Simulation summary

formula & system & method & remark & Arrhenius activation energy of molecular desorption (250 °C) [eV] & log10 of the prefactor of molecular desorption in s⁻¹ (250 °C) & log10 of the rate constant of molecular desorption in s⁻¹ (150 °C) & log10 of the rate constant of molecular desorption in s⁻¹ (250 °C) & log10 of the rate constant of molecular desorption in s⁻¹ (350 °C) \\
\hline
a-SiO$_2$ with a surface OH coverage of 4.1 per nm² & dimethylbis(methylcyclopentadienyl)hafnium adsorbed on a full inhibitor layer of (dimethylamino)trimethylsilane (bound by SiMe3(NMe2) + H* → SiC3H9* + C2H7N; 2.8 per nm²), less one molecule per cell,, 1.45 nm² of surface per supercell & transition-state theory on r2SCAN+rVV10 & not checked against measurements; one patch of a glass that a learned potential made; the slab has a lower form; with estimated vibrations & 0.72 & 18.4 & 9.8 & 11.4 & 12.5 \\